Simulation summary

crystal & system & functional & remark & result \\
\hline
SiO2(101) (α-cristobalite, OSiMe3: 2.4 nm⁻², OH: 2.4 nm⁻²) & C atom (in a molecule with no bond to the surface; bonded to 3 H and C; one of 2 alike) of intact adsorbed ZnEt2, adsorption density 0.61 nm⁻² & PBEsol ΔSCF on r2SCAN+rVV10 geometries & not checked against measurements; one of several forms of this termination & core-level C 1s binding-energy shift relative to C bonded to 3 H and C in gaseous ZnEt2 -1.42 eV \\
hydroxylated α-Al2O3(0001), with 15.3 bridging OH per nm² & C atom (in C10H14IrO4; bonded to 3 H and C; C-C 1.50 Å; one of 2 alike) of the adsorbed product of the step O-H* + Ir(acac)3 → O-Ir(acac)2* + Hacac, coverage 0.73 per nm² & r2SCAN ΔSCF on r2SCAN+rVV10 geometries & not checked against measurements; the product may have lower forms & core-level C 1s binding-energy shift (relative to C bonded to 3 H and C in gaseous Ir(acac)3) -0.90 eV; initial-state part of the C 1s shift (relative to C bonded to 3 H and C in gaseous Ir(acac)3) -0.11 eV; final-state (screening) part of the C 1s shift (relative to C bonded to 3 H and C in gaseous Ir(acac)3) -0.79 eV \\
fluorinated monoclinic HfO2(-111) surface (18.3 F/nm²) & C atom (bonded to 2 H, N and C; C-N 1.46 Å, C-C 1.53 Å; one of 3 alike) of intact adsorbed Hf(NEtMe)4, adsorption density 0.76 nm⁻² & r2SCAN ΔSCF on r2SCAN+rVV10 geometries & not checked against measurements; the surface is metastable, as it has a lower form; a bond of the surface opens & C 1s binding energy shift relative to C bonded to 2 H, N and C in gas-phase Hf(NEtMe)4 0.84 eV; initial-state C 1s CLS referenced to C bonded to 2 H, N and C in Hf(NEtMe)4 vapor 1.55 eV; ΔBE_FS of C 1s relative to C bonded to 2 H, N and C in gaseous Hf(NEtMe)4 -0.71 eV \\
bare (-111) surface of monoclinic ZrO2 & C atom (bonded to 3 H and C; one of 3 alike) of intact adsorbed dicobalt hexacarbonyl tert-butylacetylene, adsorption density 0.75 nm⁻² & HSE06 ΔSCF on r2SCAN+rVV10 geometries & not checked against measurements; at best metastable, as a reacted form is lower & core-level C 1s binding-energy shift (relative to C bonded to 3 H and C in gaseous CCTBA) -1.09 eV \\